TASK on r²SCAN geometries run on F-43m GaP containing 3.9×10²⁰ cm⁻³ of O_P defects (1.56% of P sites), neutral dopants in a periodic supercell, undoped r2SCAN lattice parameters, without SOC (remark: not checked against measurements; one dopant per cell can't show mixed charge states) finished: number of free carriers per dopant in the host's bands = 0.00
TASK on r²SCAN geometries run on R3m phase of InGaZnO₄ with lead impurities occupying 6.25% of the zinc lattice sites (7.7×10²⁰ per cm³), Ga/Zn layer-ordered crystal, periodic neutral dopants on Cs sites, pristine r2SCAN cell, no SOC (remark: not checked against measurements; one dopant per cell can't show mixed charge states) finished: number of free carriers per dopant in the host's bands = 0.00
HSE06 on r²SCAN geometries run on rutile GeO₂ (P42/mnm) doped with W on 4.17% of the Ge sites (1.5×10²¹ cm⁻³), supercell with periodic neutral dopants, lattice constants from r2SCAN for the undoped host, mmm site, no spin-orbit (remark: not checked against measurements; another form is close in energy, and other methods may prefer it; one dopant per cell can't show mixed charge states) finished: number of free carriers per dopant in the host's bands = 0.00
LAK on r²SCAN+rVV10 geometries run on 2H-MoTe₂ (space group P63/mmc) with Br replacing 2.08% of the Te atoms (5.4×10²⁰ cm⁻³), layered bulk, q = 0 dopants in a periodic supercell, cell fixed at the host r2SCAN+rVV10 lattice, dopant site m, spin-orbit coupling not included (remark: not checked against measurements; another form is close in energy, and other methods may prefer it; one dopant per cell can't show mixed charge states) finished: number of free carriers per dopant in the host's bands = 0.00
LAK on r²SCAN geometries run on rutile GeO₂ (P42/mnm) doped with Ta on 4.17% of the Ge sites (1.5×10²¹ cm⁻³), neutral dopants in a periodic supercell, undoped r2SCAN lattice parameters, without SOC (remark: not checked against measurements; one dopant per cell can't show mixed charge states) finished: number of free carriers per dopant in the host's bands = 0.00
TASK on r²SCAN geometries run on 4H-SiC (P63mc) with a substitutional Ti concentration of 3.0×10²¹/cm³ (6.25% of C lattice sites), periodically repeated neutral dopants, k site coordinated by 4 Si, r2SCAN lattice constants of the pristine host, site symmetry m, no SOC (remark: not checked against measurements; the structure may be peculiar to so small a cell) finished: number of free carriers per dopant in the host's bands = 0.00
DFT-r2SCAN run on InGaZnO₄ (space group R3m) doped with 1.4×10²¹ cm⁻³ Y on 11.1% of the In sites, gallium and zinc occupying different crystal layers, neutral dopant superlattice, r2SCAN cell parameters of the undoped host, SOC excluded (remark: not checked against measurements) finished: number of free carriers per dopant in the host's bands = 0.00
LAK on r²SCAN geometries run on Si3Ge (P-4m2) with Pb on 12.5% of the Ge sites (1.5×10²¹ cm⁻³), ordered alloy, periodic array of neutral dopants, at the undoped r2SCAN lattice, no spin-orbit coupling (remark: not checked against measurements) finished: number of free carriers per dopant in the host's bands = 0.00